First-principles data

compound  system  method  r(H–Si) of the bond to the substrate prior to the kick [Å]  net atomic charge from Bader analysis of the H atom about to be kicked [e]
NH$_{2}$ + H on Si(100)-(2×1), one each per dimer, NH$_{2}$ same-side along the row  recoil ejection of H from the surface, H bonded to 1 surface Si atom and 0.89 Å lower than the highest atom, initial velocity along the outward normal, 1.18 nm² supercell, T = 0 K  r2SCAN meta-GGA  1.50  -0.62